First-principles data

| compound | system | functional | remark | electron affinity [eV] |
|---|---|---|---|---|
| MgZnPI | 2D sheet | PBE+D3(BJ) | doubtful | 2.20 |
| BiSbS3 | sheet, -0.75% uniaxial strain in its plane, at right angles to a shortest lattice vector | r²SCAN | doubtful | 5.11 |
| GaTe | 2D sheet | GGA-PBEsol | - | 3.82 |
| InGaS2 | 2D sheet, using the InGaSe2 cell parameters | GGA-PBEsol | doubtful | 4.88 |
| Sn3PbS2Se2 | 2D sheet, in-plane strain: +1.5%, biaxial | r²SCAN | doubtful | 3.27 |
| WS2 | 2D sheet | optB88-vdW | - | 4.17 |
| WMoSe4 | 2D sheet | PW91 | - | 3.73 |
| PtS2 | 2D sheet | GGA-PBE | - | 4.60 |
| PbSe | 2D sheet, in-plane strain: -1%, biaxial | LAK | - | 2.55 |
| InGaO2 | 2D sheet | HSE06@PBE | doubtful | 5.48 |
| SnO | 2D sheet, in-plane strain: -0.5%, biaxial | LDA | - | 3.28 |
| CdCl2 | 2D sheet, in-plane strain: +1.6%, biaxial | LAK | - | 3.96 |
| Bi2SeTe2 | 2D sheet | GGA-PBEsol | doubtful | 4.84 |
| GeS | 2D sheet | PW91 | - | 3.40 |
| PbSnO2 | sheet, +0.75% uniaxial strain along a shortest lattice vector | HSE | doubtful | 3.01 |
| W3MoS8 | 2D sheet, in-plane uniaxial ε = -2%, ⊥ shortest lattice translation | HSE06@PBE | - | 3.49 |
| CdHgBr4 | sheet | WC | - | 4.45 |
| HfSeTe | 2D sheet | GGA-PBEsol | doubtful | 5.22 |
| SnGeSSe | 2D sheet | HSEsol | doubtful | 3.64 |
| Sc2Sb2SeS2Te3 | 2D sheet | GGA-PBEsol | - | 4.68 |
| ZrMo2O8 | 2D sheet, in-plane strain: +1%, biaxial | r²SCAN | - | 5.47 |
| HfPtSSe3 | 2D sheet, in-plane strain: +2%, biaxial | HSE06@PBE | doubtful | 4.66 |
| MoWTe4 | 2D sheet | LDA | - | 3.82 |
| In3AlGa2Se6 | 2D sheet | PW91 | doubtful | 4.13 |